compound; space group; functional; result
monoclinic Ca₂MgIrO₆; C2/m; r2SCAN with spin–orbit coupling; "Ir orbital moment for magnetization along [0.01 1 0.57] -0.030 μB; Ir orbital moment for magnetization along [0.54 −0.28 1] -0.023 μB"
orthorhombic Cr₂AsN; Pmmn; r2SCAN with spin–orbit coupling; "orbital moment μL of Cr for spins parallel to the a axis -0.010 μB; chromium orbital moment m_orb for S ∥ c -0.010 μB"
tetragonal Nb₂FeRh₉; P4/mmm; r2SCAN with spin–orbit coupling; "niobium orbital moment m_orb for S ∥ c 0.002 μB; iron orbital moment m_orb for S ∥ c 0.060 μB; orbital moment μL of Nb for spins parallel to the a axis 0.001 μB; orbital moment μL of Fe for spins parallel to the a axis 0.059 μB"
monoclinic NiPd₆Au₂; C2/m; r2SCAN with spin–orbit coupling; "Ni orbital moment for magnetization along [−0.31 0 1] 0.078 μB; Au orbital moment for magnetization along [−0.31 0 1] 0.009 μB; μ_orb of Ni (spins ∥ b) 0.079 μB; μ_orb of Au (spins ∥ b) 0.011 μB"